DFT results

InGaGe2O7 (space group Imma)
functional: LDA
average electron effective mass: 0.20 m₀

LuBa2AsO6 (space group Fm-3m, No. 225)
functional: HSE06
average electron effective mass: 0.37 m₀

SnIn2TeO8 (space group Cmmm, No. 65)
functional: PBEsol
average electron effective mass: 0.18 m₀

HgZn2Te3 (space group C2)
functional: TASK
average electron effective mass: 0.21 m₀

Ca3STe2 (space group I4/mmm, No. 139)
functional: SCAN+rVV10
remark: doubtful
average electron effective mass: 0.37 m₀

GaAlB2N4 (space group R3m)
functional: AM05
average electron effective mass: 0.41 m₀

ZnCdMg2Se4 (space group Amm2, No. 38)
functional: r2SCAN
average electron effective mass: 0.17 m₀

Al4InAs3P2 (space group Imm2, No. 44)
functional: r2SCAN
average electron effective mass: 0.38 m₀

Mg2CuInS4 (space group I-42m)
functional: r2SCAN-L
average electron effective mass: 0.23 m₀

Sr3Ba3Te2Se4 (space group C2, No. 5)
functional: LAK
remark: doubtful
average electron effective mass: 0.41 m₀

TaPb2ScO6 (space group Amm2, No. 38)
functional: PBEsol
remark: doubtful
average electron effective mass: 0.87 m₀

Pt3Ti3Ge2Si (space group I-4m2, No. 119)
functional: PBEsol
remark: doubtful
average electron effective mass: 0.53 m₀

Sn2HfS4Se2 (space group P-3m1, No. 164)
functional: HSE06+D3(BJ)
average electron effective mass: 0.46 m₀

ScRbTe2 (space group P-3m1, No. 164)
functional: TASK
average electron effective mass: 0.87 m₀

LiNa2BrI2 (space group Cmcm, No. 63)
functional: AM05
average electron effective mass: 0.30 m₀

GaMn2LiO4 (space group I-42m, No. 121)
functional: r2SCAN
remark: not the ground state; doubtful: the gap is so narrow that the bands may be inverted
average electron effective mass: 0.18 m₀

AgKCsAs (space group Ama2, No. 40)
functional: r2SCAN
average electron effective mass: 0.29 m₀

Zn3CdMgSe5 (space group R3m, No. 160)
functional: PBEsol
average electron effective mass: 0.10 m₀

LiCs2Sb (space group F-43m, No. 216)
functional: HSE06
average electron effective mass: 0.17 m₀

KIBr2 (space group P6_3/mmc, No. 194)
functional: r2SCAN
average electron effective mass: 0.72 m₀

LaBr2I (space group Cmcm, No. 63)
functional: HISS
remark: doubtful: it relaxed to a cell whose proportions differ from the given one's by over 8%
average electron effective mass: 1.06 m₀

BiSbSe2Te (space group Cm, No. 8)
functional: r2SCAN+D3(BJ)
average electron effective mass: 0.24 m₀

ZnBeS2 (space group I-42d, No. 122)
functional: r2SCAN
average electron effective mass: 0.39 m₀

Tl2YLaTe4 (space group P2/m, No. 10)
functional: vdW-DF-cx
remark: doubtful
average electron effective mass: 0.62 m₀